DFT results

Q: What does r2SCAN give for Mg-doped AlP (F-43m, 7.6×10²⁰ cm⁻³, 3.12% of Al sites substituted) (neutral dopants on a regular lattice, r2SCAN cell of the dopant-free crystal, SOC off) (remark: the same calculation in HSE06 missed its lab check)?
A: The computed doping-induced band gap change between the host-like band edges is -0.034 eV.

Task: estimate the HSE06 on r2SCAN geometries result for InP (F-43m) with F on 3.12% of the P sites (6.1×10²⁰ cm⁻³) (periodic array of neutral dopants, at the undoped r2SCAN+rVV10 lattice, site symmetry mm2, no spin-orbit coupling) (remark: not checked against measurements; another form is close in energy, and other methods may prefer it; other states lie between the host-like edges).
Answer: computed doping-induced band gap change between the host-like band edges 0.231 eV and computed gap between occupied and unoccupied bands of the doped supercell at the sampled k-points 1.552 eV

Q: What does HSE06 on r2SCAN geometries give for the F-43m phase of BP with O-for-P substitution at 3.12% of the P positions (doping level 1.3×10²¹ cm⁻³) (ordered doping, neutral 3m-symmetry centers, lattice parameters constrained to undoped r2SCAN values, excluding spin-orbit coupling) (remark: not checked against measurements; other states lie between the host-like edges)?
A: The computed doping-induced band gap change between the host-like band edges is 0.190 eV and the computed gap between occupied and unoccupied bands of the doped supercell at the sampled k-points is 0.950 eV.

Q: What does r2SCAN give for In2O3:Se (Ia-3, 6.25% of In sites, [Se] = 1.9×10²¹ cm⁻³) (periodically repeated neutral dopants, site with 6 O neighbors and point symmetry 1, r2SCAN lattice constants of the pristine host, no SOC) (remark: the same calculation in HSE06 missed its lab check; another form is close in energy, and other methods may prefer it)?
A: The computed doping-induced band gap change between the host-like band edges is 0.412 eV.